Computed values

(100)-oriented TaIr surface (space group No. 51), t_film = 20.6 Å
functional: HSE06
calculated E_g: 0.00 eV

Pd5Zn (space group No. 12)
functional: SG4
density of states within about 0.4 eV of the Fermi energy: 1.140 states/eV per atom

La2Pd2Au3 (space group No. 12)
functional: r2SCAN
unit-cell parameter a: 10.07 Å
unit cell dimension b: 4.398 Å
lattice parameter c: 7.281 Å

(110)-oriented LaZnSi surface (space group No. 109), t_film = 4.5 Å
functional: PBEsol
surface energy σ: 1.24 J/m²

Zr2TiGeO8 (space group No. 65), N on the O site (NO) (next to 1 Ge and 2 Zr), 1 out of 32
functional: r2SCAN
net spin magnetic moment per cell: 1 Bohr magnetons
largest on-site spin moment: 0.660 Bohr magnetons

BaCa4Zn (space group No. 123)
functional: PET-OMAD-S (machine-learned potential)
bulk modulus B_0: 18 GPa

CoNi3 (space group P4/mmm), (110) surface, 3.5 Å film
functional: PBEsol
WF: 5.02 eV

Y2OBr2 (space group No. 12), nanosheet, layer number N = 1
functional: r2SCAN+D3(BJ)
ΔH_f: -2.59 eV/atom

V4CuNi3 (space group No. 42)
functional: r2SCAN
ΔH_f: -0.07 eV/atom

Cd5HgTe6 (space group No. 1), Mn on the Cd site (MnCd) (site 4 of 5), 1 out of 10
functional: PBEsol
net spin magnetic moment per cell: 5 Bohr magnetons
largest on-site spin moment: 4.279 Bohr magnetons

Mg3Sc4Hf (space group No. 123)
functional: PET-MAD-S 1.6 (machine-learned potential)
remark: without LO-TO splitting
highest phonon wavenumber at q = 0 (without LO–TO splitting): 254 cm⁻¹

Sr2Au5Al5 (space group No. 47), Cu on the Au site (CuAu) (next to 6 Al), 1 out of 10
functional: HSEsol
density of states within about 0.4 eV of the Fermi energy: 0.306 states/eV per atom

VTe2H (space group No. 160), Ti on the vanadium site (Ti_V), 1 out of 13
functional: r2SCAN+D3(BJ)
unit-cell parameter a: 3.440 Å
lattice parameter c: 21.66 Å
doped-site bond distance d_avg, averaged over the 3 nearest neighbours: 2.099 Å
ΔV/V (per-atom volumes): -0.192 %

(110)-oriented LiMgPtSb surface (space group No. 216), t_film = 9.1 Å
functional: PBEsol
calculated E_g: 0.00 eV

(10-11)-oriented Ti4C surface (space group No. 166), t_film = 5.1 Å
functional: r2SCAN
WF: 3.76 eV

(001)-oriented Au3Ag7 surface (space group No. 12), t_film = 14.3 Å
functional: PBEsol
mean nearest-neighbour distance: 2.814 Å
separation of the film's two opposite outermost atomic planes: 12.80 Å
minimum nearest-neighbour distance: 2.773 Å

MoCr8, thin film exposing the (101) face, roughly 8 Å in thickness, a {310} face of the cubic parent, outermost chromium substituted with tungsten
functional: r2SCAN
density of states within about 0.2 eV of the Fermi energy: 0.864 states/eV per atom

RhPt (space group No. 141), neutral Pt antisite on the Rh site (PtRh), 32-atom supercell, Pt-rich conditions
functional: PBEsol
formation energy E_f: 0.02 eV

ZrNb2Fe9 (space group R-3m), neutral Nb vacancy, 36-atom cell, from the pure elements
functional: MACE-MPA-0 (machine-learned potential)
formation energy E_f: 3.15 eV

Sr2In2O5 (space group C2/m), (100) surface, 9.6 Å film
functional: HSEsol
CBM depth below vacuum: 2.20 eV

(010)-oriented TiW2NbO8 surface (space group No. 44), t_film = 6.9 Å
functional: r2SCAN
mean nearest-neighbour distance: 1.918 Å
separation of the film's two opposite outermost atomic planes: 7.069 Å
minimum nearest-neighbour distance: 1.805 Å

(110)-oriented La2AlSi surface (space group No. 11), t_film = 10.0 Å
functional: LDA
WF: 2.99 eV

Pd2Si (space group Fm-3m), As substituting for Si, 1 in 8
functional: r2SCAN
density of states within about 0.4 eV of the Fermi energy: 0.492 states/eV per atom

(001)-oriented V4SbSe8 surface (space group No. 216), t_film = 5.1 Å
functional: PBEsol+DMFT
calculated E_g: 0.00 eV